First-principles data

## PdPtAl2 (Fm-3m)
r2SCAN results
lightness (L*): 75
redness (a*): 27
b* (CIELAB color): 23
CIELAB chroma C*: 36

## Sr2MgAl (P4/mmm)
r2SCAN results
energy width ΔE of the hyperbolic window: 0.00 eV
average interband ε₂ between 800 and 2500 nm: 31

## Ce(SO4)2·4H2O (Fddd)
r2SCAN results
r2SCAN band gap before spin-orbit correction: 1.45 eV

## silicon nitride imide (Cmc2_1)
r2SCAN results
atomic volume: 10.0 Å³/atom

## ScFe4Al (F-43m)
r2SCAN results
lightness (L*): 79
redness (a*): 0.00
b* (CIELAB color): 4
CIELAB chroma C*: 4

## CaCu2Al5 (Immm)
r2SCAN results
imaginary part of the interband dielectric function at 0.5 eV: 38
imaginary part of the interband dielectric function at 0.75 eV: 20
imaginary part of the interband dielectric function at 1 eV: 14
imaginary part of the interband dielectric function at 1.25 eV: 23
imaginary part of the interband dielectric function at 1.5 eV: 27
imaginary part of the interband dielectric function at 2 eV: 34

## NaTl4I5 (Immm)
r²SCAN+rVV10 results
shortest Na–I bond length: 3.22 Å
shortest Tl–I bond length: 3.43 Å

## W3MoTe2Se4S2 (P3m1)
HSE06 results
calculated bandgap: 0.00 eV

## Pb2TiGeO6 (P4mm)
r²SCAN shifted to the HSE06 gap results
long-wavelength refractive index: 2.30
high-frequency dielectric constant: 5.31
n(589 nm): 2.39
birefringence in the long-wavelength limit: 0.029
birefringence at a wavelength of 589 nm: 0.048
Abbe number: 19

## Ti2Sn(PO4)3 (R-3c)
r²SCAN+U results
average partial charge on titanium by Bader partitioning: 2.36 e
average partial charge on tin by Bader partitioning: 1.60 e
average partial charge on phosphorus by Bader partitioning: 3.90 e
average partial charge on oxygen by Bader partitioning: -1.50 e

## Na2PrSmSe4 (P2/m)
HSE06 results
remark: 4f levels left out
calculated bandgap: 2.51 eV

## SrCa2SnS4 (P2/m)
r²SCAN+rVV10 results
occupation n_5s per Sn atom: 1.9
DOS-weighted average of E − E_VBM over occupied Sn 5s states: -5.20 eV
occupation n_5p per Sn atom: 1.6
occupation n_3p per S atom: 5.2
DOS-weighted average of E − E_VBM over occupied S 3p states: -2.45 eV